Calculated properties

r2SCAN meta-GGA run on AlAgSe₂(10-10) surface (R-3m, #166), 5.4 Å film finished: average nearest-neighbor distance ⟨d_NN⟩ = 2.498 angstrom, film thickness (nucleus to nucleus) = 6.215 angstrom, shortest nearest-neighbor distance = 2.437 angstrom
r2SCAN meta-GGA run on SnInCu₂(0 0 1) surface (Pmmn, #59), 14.3 Å film finished: average nearest-neighbor distance ⟨d_NN⟩ = 2.568 angstrom, film thickness (nucleus to nucleus) = 12.55 angstrom, shortest nearest-neighbor distance = 2.463 angstrom
DFT (PBEsol) run on Hg₂NaRbBr₆(11-20) surface (R-3, #148), 14.2 Å film finished: average nearest-neighbor distance ⟨d_NN⟩ = 2.699 angstrom, film thickness (nucleus to nucleus) = 14.07 angstrom, shortest nearest-neighbor distance = 2.481 angstrom
r2SCAN meta-GGA run on SrCa2Ga (P4/mmm), (110) surface, 7.9 Å film finished: average nearest-neighbor distance ⟨d_NN⟩ = 3.378 angstrom, film thickness (nucleus to nucleus) = 6.193 angstrom, shortest nearest-neighbor distance = 3.138 angstrom
r2SCAN meta-GGA run on Cu₂Pd₅Sb(1 0 0) surface (I4/mmm, #139), 4.0 Å film finished: average nearest-neighbor distance ⟨d_NN⟩ = 2.563 angstrom, film thickness (nucleus to nucleus) = 2.419 angstrom, shortest nearest-neighbor distance = 2.515 angstrom
HSE06 hybrid DFT run on HgZrS₂(11-20) surface (R-3m, #166), 7.2 Å film finished: average nearest-neighbor distance ⟨d_NN⟩ = 2.699 angstrom, film thickness (nucleus to nucleus) = 5.925 angstrom, shortest nearest-neighbor distance = 2.392 angstrom
r2SCAN meta-GGA run on ordered NiGa₀.₈Al₀.₂(1 1 0) surface (P4/mmm, #123), 8.2 Å film finished: average nearest-neighbor distance ⟨d_NN⟩ = 2.432 angstrom, film thickness (nucleus to nucleus) = 6.450 angstrom, shortest nearest-neighbor distance = 2.372 angstrom
r2SCAN meta-GGA run on rutile-type SiO₂(1 0 0) surface, 6.3 Å film finished: average nearest-neighbor distance ⟨d_NN⟩ = 1.721 angstrom, film thickness (nucleus to nucleus) = 5.953 angstrom, shortest nearest-neighbor distance = 1.683 angstrom
HSE06 hybrid DFT run on La₂Se₃(0 1 0) surface (P2₁/m, #11), 10.6 Å film finished: average nearest-neighbor distance ⟨d_NN⟩ = 2.892 angstrom, film thickness (nucleus to nucleus) = 11.75 angstrom, shortest nearest-neighbor distance = 2.756 angstrom
HSE06 hybrid DFT run on InGa3Al2As6 (C2), (100) surface, 18.2 Å film finished: average nearest-neighbor distance ⟨d_NN⟩ = 2.463 angstrom, film thickness (nucleus to nucleus) = 17.00 angstrom, shortest nearest-neighbor distance = 2.424 angstrom
r2SCAN meta-GGA run on Cd6SSe5 (Cmmm), (100) surface, 8.4 Å film finished: average nearest-neighbor distance ⟨d_NN⟩ = 2.752 angstrom, film thickness (nucleus to nucleus) = 5.874 angstrom, shortest nearest-neighbor distance = 2.630 angstrom
DFT (PBEsol) run on Ni₃Co(11-20) surface (R-3m, #166), 4.9 Å film finished: average nearest-neighbor distance ⟨d_NN⟩ = 2.364 angstrom, film thickness (nucleus to nucleus) = 3.478 angstrom, shortest nearest-neighbor distance = 2.354 angstrom
HSE06 hybrid DFT run on Sr3GeO (Pnma), (100) surface, 7.1 Å film finished: average nearest-neighbor distance ⟨d_NN⟩ = 2.596 angstrom, film thickness (nucleus to nucleus) = 6.099 angstrom, shortest nearest-neighbor distance = 2.392 angstrom
DFT (PBEsol) run on Pt₅Cr, film, in (010) orientation,, about 12 Å thick, with Ni for the outermost Pt finished: average nearest-neighbor distance ⟨d_NN⟩ = 2.541 angstrom, out-of-plane distance between the outermost atoms = 8.955 angstrom, distance from a substituted site to the nearest host atom in the film = 2.453 angstrom
HSE06 hybrid DFT run on Cu₂MgSiSSe₃(0 1 0) surface (Cm, #8), 4.0 Å film finished: average nearest-neighbor distance ⟨d_NN⟩ = 2.267 angstrom, film thickness (nucleus to nucleus) = 3.741 angstrom, shortest nearest-neighbor distance = 2.180 angstrom
r2SCAN meta-GGA run on Mg₂Ba₃(1 1 0) surface (P4/mmm, #123), 9.1 Å film finished: average nearest-neighbor distance ⟨d_NN⟩ = 3.772 angstrom, film thickness (nucleus to nucleus) = 6.356 angstrom, shortest nearest-neighbor distance = 3.614 angstrom